According to r2SCAN with HSE06 band edges, Ag in an interstitial position (Ag<sub>i</sub>) in YAG (Al<sub>5</sub>O<sub>12</sub>Y<sub>3</sub>) (Ia-3d, cubic) (remark: a lower state may be missing; the guest may have taken a host atom's site; a further charge may be stable) has a lowest value of q among the stable charge states of -1 e.
According to ωB97M-V/SMD//B3LYP-D4, H<sub>2</sub>O<sub>2</sub>-mediated Sc-N cleavage of cluster Sc(OH)F(H<sub>2</sub>O)-NHSc(OH)<sub>2</sub>(H<sub>2</sub>O) (modelling ScN) in aqueous solution, O-O bond kept (3 additional explicit waters, etchant concentration 1 mol L⁻¹, via initial coordination of the entering ligand to the metal, not the lowest route located) (remark: this method missed its lab check; the metal has fewer neighbors than in many solids, so may react far more easily than its film; the metal may hold too few waters; ωB97M-V's barriers on metals are below measured ones; forms with a further bridge, which can be much lower, were left out) has an overall free-energy barrier ΔG‡ (25 °C, largest climb from the reactants or any earlier minimum) of 56.9 kJ mol⁻¹.
According to LAK on r2SCAN geometries, an O atom (bonded to 1 Ga and 2 Zn at 1.84 to 1.96 Å) in a-Ga-Zn-O (cation ratio Ga:Zn = 1:5) (pristine structure from quench run 5) (remark: such values missed their lab check; a learned potential made the glass) has a C_Q(¹⁷O) of 3.76 MHz.
At the r²SCAN level, a Zn atom (bonded to 4 O; 3.80 Å from the defect) at an O vacancy (charge +2; the missing O was bonded to 1 In, 1 Ga and 2 Zn; nearest metals Zn at 2.6 Å, In at 2.6 Å, Ga at 2.7 Å, Zn at 2.8 Å and Ga at 3.2 Å) in amorphous indium gallium zinc oxide with an atomic ratio of In:Ga:Zn = 1:1:4 (remark: not checked against measurements; a learned potential made the glass; without the cell's charged background, about 0.2 eV higher per unit of positive charge; with the core hole its sign may differ) shows an initial-state zinc 1s core-electron binding energy minus its mean value in the film without defects of -0.07 eV and an initial-state contribution to the Zn 1s binding energy shift, referenced to the same atom with no defect present of -0.10 eV.
At the r²SCAN level, F on the C site next to vanadium on the Si site in 4H-CSi (charge-state-specific ground-state geometry) (remark: not checked against measurements) shows a defect relaxation volume for q = 0 of 9.3 Å^3, a slope of the defect formation energy versus biaxial strain in the (001) plane (tensile positive) for charge state 0 of -70 meV/%, a dE_f/dε for uniaxial stress ∥ [100] (ε > 0 in tension, q = 0, min. over orientations) of -70 meV/% and a strain derivative of the defect formation energy for uniaxial stress along [100] (tensile strain positive), charge state 0, maximum over defect orientations of 56 meV/%.
According to r2SCAN ΔSCF on r2SCAN+rVV10 geometries, a C atom (in CH4GaO; bonded to 3 H and Ga) of the adsorbed product of the step O-GaMe2* + H2O → O-GaMe(OH)* + CH4 (earlier: GaMe3 binds at O-H and loses Me as CH4) on hydroxylated wurtzite ZnO(0001), with 5.6 bridging OH per nm² (coverage 0.92 per nm²) (remark: not checked against measurements; the slab has an unscreened polarization field; the product may have lower forms) has a C 1s binding energy shift with respect to C bound to 3 H and one Ga in gaseous trimethylgallium of -2.04 eV, an initial-state contribution to the C 1s core-level shift relative to C bonded to 3 H and Ga in gaseous GaMe3 of -1.02 eV and a ΔE<sub>FS</sub> for C 1s relative to C bonded to 3 H and Ga in gaseous GaMe3 of -1.02 eV.
According to TASK on r2SCAN geometries, Si-doped InAlP<sub>2</sub> (P-4m2, 6.25% of In sites substituted, 6.8×10²⁰ cm⁻³) (ordered alloy supercell, periodic charge-neutral doping, pristine r2SCAN lattice constants, SOC not included) (remark: the same calculation in HSE06 missed its lab check) has a rigid-band electron optical effective mass of the undoped host at equal carrier density of 0.470 m₀ and a ħω_p (unscreened, undoped host in the RBA, equal electron density) of 1.41 eV.
According to r²SCAN, La migration by the vacancy mechanism in ScAl (Pm-3m) (on Sc's site, paired with a vacancy of Sc) has a net atomic charge of La from Bader analysis, lowest-energy state of 0.77 e, a local magnetic moment on La in the most stable configuration of 0 μ_B, a ΔV<sub>rel</sub> (ground state) of 5.2 Å^3, a minimum La-Al distance in the ground state of 3.06 angstrom and a minimum La-Sc distance in the ground state of 3.33 angstrom.
According to r2SCAN+rVV10//rev-vdW-DF2, CH<sub>3</sub>CHCHC(CH<sub>3</sub>)O on Al-terminated Ni<sub>2</sub>Al<sub>3</sub>(10-11) (remark: the same calculation in rev-vdW-DF2 missed its lab check on binding energies) has a ΔG<sub>ads</sub> (harmonic approximation, 200 °C, 10 Pa) of -1.95 eV, a ΔG<sub>ads</sub> (harmonic approximation, 300 °C, 10 Pa) of -1.65 eV and a ΔG<sub>ads</sub> (harmonic approximation, 400 °C, 10 Pa) of -1.35 eV.
According to PBEsol on r2SCAN geometries, La migration by the vacancy mechanism in RuTi (Pm-3m) (starting from La on Ru's site and a vacancy of Ru, whose lowest pair has La moved to Ti's site) (remark: the same calculation in r2SCAN missed its lab check; a structure wasn't relaxed in its final electronic state; may not be converged with the cell's size; an upper bound) has an E<sub>a</sub> for diffusion at constant c<sub>v</sub> of 3.30 eV.
According to HSE06, a Si atom (bonded to 1 H at 1.55 Å, 1 O at 1.73 Å and 3 Si at 2.41 to 2.46 Å; bonded to the added H; 0.6 Å into the Si from the interface) at interstitial H (charge -1; 0.3 Å into the Si from the interface) in a stack of SiO2 on Si(110) (remark: one small model of the interface) has a q<sub>IAO</sub>(Si) in the ground state of 0.47 e.
According to r2SCAN with semicore states, a Ga atom (bonded to 5 O at 1.81 to 2.15 Å) in a-Ga-Zn-O (cation ratio Ga:Zn = 1:1) (pristine structure from quench run 8) (remark: such values missed their lab check; a learned potential made the glass) has a ⁷¹Ga NMR quadrupolar coupling parameter C_Q of 18.3 MHz.
According to r2SCAN on r2SCAN+rVV10 geometries, a surface N atom (bonded to 2 H and Al, and to Al of the adsorbate; donating 2 H bonds to N; level with the adsorbate-free surface's top heavy atom) beside the adsorbed product of the step N-AlMe2* + N2H4 → N-AlMe(NHNH2)* + CH4 (earlier: AlMe3 monomer binds at N-H and loses Me as CH4) on AlN(10-10) with coadsorbed NH<sub>2</sub> and H, one on each first-layer Al and N atom, respectively (areal coverage of 1.08 per square nanometer) (remark: the product may have lower forms) has a N Bader charge (ground state) of -1.73 e and a Bader charge on N in the core-hole state, including the charge of the hole of -1.52 e.
At the PBE0-D3(BJ) on r2SCAN+rVV10 geometries level, the reaction Si-O + HCl → Si-Cl + H-O of one molecule with one Si-O bond in low-density SiO<sub>2</sub> glass (for cleavage of one 1.62 Å bond selected for a low transition-state energy, where the attacked Si has 4 O neighbors and the departing O has 2 Si neighbors, with an Si–O–Si angle of 123°) (remark: the same calculation in r2SCAN+rVV10 missed its lab check on reaction energies; the glass is a bond-switching model; the attacked bond doesn't fully break) shows a reaction energy relative to the gas-phase molecule and the pristine glass (negative = exothermic) of 0.45 eV.
According to r²SCAN, Ir on the Mg site (IrMg) in orthorhombic ordered Mg<sub>0.5</sub>Zn<sub>0.5</sub>O (Pmc2<sub>1</sub>, orthorhombic) (chemically ordered alloy) (remark: the spin is unsure) has an on-site magnetic moment of Ir in the 0 charge state, integrated over the PAW sphere of 2.04 μ_B.
According to LAK ΔSCF on r2SCAN geometries, an In atom (with a share of the trapped electrons; neighbours O at 2.16, 2.19, 2.20 and 2.30 Å; nearest metal In at 2.77 Å; 4.82 Å from the defect) at interstitial H (charge -1; as a hydroxyl; nearest metals In at 2.4 Å, In at 2.5 Å, In at 2.5 Å, In at 2.6 Å and Ga at 3.0 Å) in amorphous In-Ga oxide (In:Ga = 2:1) (remark: not checked against measurements; a learned potential made the glass; metals trap two of the electrons, and in HSE06 such forms are almost never as stable as charge +1; includes a lasting rearrangement of the glass; without the cell's charged background, about 0.2 eV higher per unit of positive charge) has a core-electron binding energy shift ΔCEBE of In 3d from the In mean in the defect-free film of -0.18 eV.